DFT results

In2GeS4 [No. 62], n-type carriers by HSE06 with spin–orbit coupling => S (600 K, doping 1e+18 cm⁻³) -427 μV/K, S (600 K, doping 1e+19 cm⁻³) -235 μV/K, S (600 K, doping 1e+20 cm⁻³) -84 μV/K
C6H15BrN3NaO3 [P31c] by r²SCAN => ordinary refractive index 1.650, refractive index for light polarized along the c axis 1.618
MgV2O2F8 [C2/m] by r²SCAN+rVV10 (remark: without LO-TO splitting) => highest Γ-point phonon frequency 1129 cm⁻¹
gamma-Cu3SbS3 by HSE06 with spin–orbit coupling => equilibrium electron-hole pair density of the undoped crystal at 900 K 2e+15 cm^-3